Simulation summary

Q: What does r2SCAN with spin-orbit coupling give for PbGeSe₂ (R3̄m)?
A: The signed inversion gap at the r2SCAN level (positive if normal, negative if inverted) is -0.02 eV.

Q: What does r2SCAN with spin-orbit coupling give for CoAuO₂ (P6₃/mmc)?
A: The signed inversion gap at the r2SCAN level (positive if normal, negative if inverted) is 1.55 eV.

Q: What does r2SCAN with spin-orbit coupling give for TlSbTe₂ (R3̄m)?
A: The signed inversion gap at the r2SCAN level (positive if normal, negative if inverted) is -0.05 eV.

Q: What does r2SCAN with spin-orbit coupling give for chalcopyrite CdSnAs₂ (I4̄2d)?
A: The signed inversion gap at the r2SCAN level (positive if normal, negative if inverted) is -0.14 eV.

Task: estimate the r2SCAN with spin-orbit coupling result for RaPoO3 (I4/mcm).
Answer: signed inversion gap at the r2SCAN level (positive if normal, negative if inverted) -1.98 eV

Q: What does r2SCAN with spin-orbit coupling give for Bi2Po2Te (P-3m1)?
A: The signed inversion gap at the r2SCAN level (positive if normal, negative if inverted) is -0.90 eV.

Q: What does r2SCAN with spin-orbit coupling give for Sr₂PtBi (I4/mmm)?
A: The signed inversion gap at the r2SCAN level (positive if normal, negative if inverted) is 0.40 eV.

Q: What does r2SCAN with spin-orbit coupling give for SnBiAsTe (P3̄m1)?
A: The signed inversion gap at the r2SCAN level (positive if normal, negative if inverted) is -0.09 eV.

Task: estimate the r2SCAN with spin-orbit coupling result for Pt₂Te₃ (P3̄m1).
Answer: signed inversion gap at the r2SCAN level (positive if normal, negative if inverted) -0.01 eV

Task: estimate the r2SCAN with spin-orbit coupling result for LaBiSe (I4/mmm).
Answer: signed inversion gap at the r2SCAN level (positive if normal, negative if inverted) 0.52 eV

Task: estimate the r2SCAN with spin-orbit coupling result for BaMgPb (P4/nmm).
Answer: signed inversion gap at the r2SCAN level (positive if normal, negative if inverted) -0.06 eV

Q: What does r2SCAN with spin-orbit coupling give for WOI₄ (I4/m)?
A: The signed inversion gap at the r2SCAN level (positive if normal, negative if inverted) is -0.33 eV.